Computed values

DD-PBE0 on HSE06 geometries gives a carbon dopant on an oxygen site paired with a gallium dopant on an indium site in bixbyite indium(III) oxide (Ia-3, cubic) (charge +3, spin 1/2, on the In site with 6 O at a mean 2.19 Å, about C1 symmetry, nucleus: In with 5 O at 2.08 to 2.19 Å, 4.11 Å from the atom with the most spin) (remark: probably depends on the cell's size) an e²Qq/h of ¹¹⁵In of -187 MHz and an integrated spin magnetization in the atom's Voronoi volume of 0.075 electrons. PBEsol on HSE06 geometries gives an indium dopant on a tin site paired with an indium dopant on a tin site in cassiterite (stannic oxide) (charge -1, spin 1/2, about Cs symmetry, nucleus: In with 6 O at 2.09 to 2.25 Å, part of the defect, 2.25 Å from the atom with the most spin) an e²Qq/h of ¹¹⁵In of 127 MHz and an integrated spin magnetization in the atom's Voronoi volume of -0.004 electrons.